First-principles data

## cubic ScBe₂ (Fd3̄m)
r2SCAN meta-GGA results
magnetization M: 0.00 μB/atom

## hexagonal ScRh₆P₄ (P6̄m2)
r2SCAN meta-GGA results
magnetization M: 0.00 μB/atom

## tetragonal CsAuCl₃ perovskite
r²SCAN+rVV10 results
magnetization M: 0.00 μB/atom

## gamma-cuprous bromide
r²SCAN+D4 results
magnetization M: 0.00 μB/atom